PBEsol gives a (110) slab of CuAuSn in F4̄3m (10.7 Å film) (remark: doubtful) a density of states within about 0.2 eV of the Fermi energy of 0.396 states/eV per atom.

r²SCAN gives Pt₄AuCu in P4/mmm a density of states within about 0.2 eV of the Fermi energy of 1.170 states/eV per atom.

r²SCAN predicts that a (112̄0) slab of Ta₃C₂ in R3̄m (7.8 Å film) has a density of states within about 0.2 eV of the Fermi energy of 0.607 states/eV per atom.

r²SCAN predicts that a slab model of the (100) surface of Au₃SbBi₂ (about 14 Å thick ({11-20} on the underlying hexagonal axes), with Pb for the outermost Bi) has a density of states within about 0.2 eV of the Fermi energy of 0.420 states/eV per atom.

r²SCAN predicts that HfZrSbAs in P6̄m2 has a density of states within about 0.2 eV of the Fermi energy of 0.264 states/eV per atom.

r²SCAN gives a (010) slab of Sc₆GeS₅ in C2/m (11.0 Å film) a density of states within about 0.2 eV of the Fermi energy of 0.518 states/eV per atom.

r²SCAN predicts that the (010) surface of Ba4Ag2N in P21/m (7.7 Å film) (remark: doubtful: the cells may differ in a second way, such as a distortion that only some of them made, so their differences needn't come from the stated change) has a density of states within about 0.2 eV of the Fermi energy of 0.727 states/eV per atom.

rMS-RPBEl gives a slab model of the (110) surface of TaCuZn₂ (about 8 Å thick) a density of states within about 0.2 eV of the Fermi energy of 0.438 states/eV per atom.

r2SCAN+SOC gives a (110) slab of Ir₂InGa in P4/mmm (8.4 Å film) a density of states within about 0.2 eV of the Fermi energy of 0.632 states/eV per atom.

r²SCAN predicts that a (100) slab of W₂CoPt in I4/mmm (3.8 Å film) has a density of states within about 0.2 eV of the Fermi energy of 0.980 states/eV per atom.

HSE12 predicts that a (110) slab of V₂Pt in I4/mmm (9.3 Å film) has a density of states within about 0.2 eV of the Fermi energy of 0.675 states/eV per atom.

r²SCAN gives a slab model of the (110) surface of VIr₈ (about 11 Å thick ({100} on the underlying cubic axes)) a density of states within about 0.2 eV of the Fermi energy of 1.064 states/eV per atom.

HSE06 predicts that a (101) slab of AuAg₂S₂ in I4/mmm (10.8 Å film) has a density of states within about 0.2 eV of the Fermi energy of 0.232 states/eV per atom.

r²SCAN gives a slab model of the (110) surface of SrCaAuAg (about 8 Å thick, with Cu for the outermost Ag) a density of states within about 0.2 eV of the Fermi energy of 0.684 states/eV per atom.

HSE06 predicts that a (112̄0) slab of Sc₂In₂S in R3̄m (7.0 Å film) (remark: doubtful) has a density of states within about 0.2 eV of the Fermi energy of 0.453 states/eV per atom.

WC gives a (100) slab of RhAl₈ in I4/mmm (16.8 Å film) a density of states within about 0.2 eV of the Fermi energy of 0.462 states/eV per atom.